Computed values

1. low-density amorphous structure of InGaZnO4 at 5.53 grams per cubic centimetre, O atom (neighbours Zn at 1.88 Å (which has 4 O), In at 2.06 Å (5 O), In at 2.13 Å (6 O); 3.4 Å from the defect) at an O vacancy (charge +1; the missing O was bonded to 2 In and 1 Ga; nearest metals Ga at 1.3 Å, In at 1.9 Å, In at 2.7 Å, Ga at 3.3 Å and Zn at 3.6 Å): LAK on r2SCAN geometries (remark: a learned potential made the glass; this form is never the stable one in HSE06) net s spin on the atom (in its PAW sphere) 0.004 electrons, net p spin on the atom (in its PAW sphere) 0.052 electrons